Q: What does r2SCAN+rVV10 give for a neutral B atom on Ga's site in clean (11-20) face of GaN (surface cell area 1.14 nm²) (remark: this method missed its lab check)?
A: The surface-layer segregation energy relative to the fifth atomic layer (negative if favorable) is -2.12 eV, the E$_{seg}$ (atomic layer 5 → 2, negative = favorable) is -0.37 eV, the segregation energy E$_{seg}$ in the third atomic layer relative to the fifth (negative if favourable) is 0.01 eV and the segregation energy E(L4) − E(L5) is -0.09 eV.

Task: estimate the RPBE//r2SCAN+rVV10 result for a neutral Be atom on Al's site in AlN(11-20) (clean surface) (1.07 nm² surface cell) (remark: r2SCAN+rVV10 missed its lab check; includes a rearrangement of the surface).
Answer: segregation energy, L5 → L1, negative if favored -1.16 eV, segregation energy from the fifth atomic layer to the second atomic layer (negative if favourable) -0.29 eV, segregation energy from the fifth to the third atomic layer, negative if favorable 0.03 eV and segregation energy from the fifth atomic layer to the fourth atomic layer (negative if favourable) -0.10 eV

Task: estimate the rev-vdW-DF2//r2SCAN+rVV10 result for a neutral Zn atom on Al's site in AlN(11-20) (clean surface) (1.07 nm² surface cell) (remark: r2SCAN+rVV10 missed its lab check).
Answer: segregation energy, L5 → L1, negative if favored -0.98 eV, segregation energy from the fifth atomic layer to the second atomic layer (negative if favourable) -0.11 eV, segregation energy from the fifth to the third atomic layer, negative if favorable -0.12 eV and segregation energy from the fifth atomic layer to the fourth atomic layer (negative if favourable) 0.01 eV